Compound & Space group & Case & measured & Method & Remark & Result \\
\hline
CaPbTe$_2$ & #166 & - & - & r2SCAN+rVV10 & - & bulk modulus 43 GPa \\
Zr5Sb3S & P63/mcm & - & - & PBEsol & - & magnetic moment 0.00 μB per atom \\
ordered CdSe$_{0.2}$S$_{0.8}$ & #160 & - & - & HSE06 & - & calculated band gap 1.69 eV \\
MgTc & #221 & - & - & LDA & - & density 6.78 g/cm³; energy above competing phases 701 meV/atom; states at Fermi level 1.94 per eV per atom \\
Zr$_4$Al$_2$S & #38 & - & - & r2SCAN+rVV10, for the best-conducting or the mean polarisation & above a zero of ε1 at 4.70 eV that is too damped to count & energy of the lowest plasmon for the best-conducting or the mean polarisation 17.18 eV \\
OsIr$_3$ & #221 & (221) face & - & r2SCAN & - & surface energy 2.97 J/m² \\
Nb$_6$Si$_5$ & #72 & - & - & r2SCAN & - & shear modulus 116 GPa; Young's modulus 290 GPa \\
orthorhombic CaSnO$_3$ & - & - & thermal conductivity = 0.03 W/(cm K) (337.4 K, specimen density 5.08 g/cm3, 0.57% water absorption, second run) & r2SCAN & - & lattice thermal conductivity along a at 300 K by the Boltzmann equation in r2SCAN 6.58 W/(m K); lattice thermal conductivity along b at 300 K by the Boltzmann equation in r2SCAN 7.06 W/(m K); lattice thermal conductivity along c at 300 K by the Boltzmann equation in r2SCAN 6.94 W/(m K); free path beyond which half of the heat is carried at 300 K by the Boltzmann equation in r2SCAN 33.8 nm; mean lattice thermal conductivity with one isotope of each element at 300 K by the Boltzmann equation in r2SCAN 6.93 W/(m K); share of the heat-carrying phonons' scattering that is by four-phonon collisions at 300 K by the Boltzmann equation in r2SCAN 12.8 % \\